First-principles data

compound; symmetry; functional; reflectivity at 450 nm [%]; reflectivity at 550 nm [%]; reflectivity at 633 nm [%]; reflectivity at 650 nm [%]
Ti6Pt7Ga16; Fm-3m, No. 225; r²SCAN; 50; 55; 58; 58
BaNiSn2Ge; I4mm; r²SCAN; 54; 57; 59; 59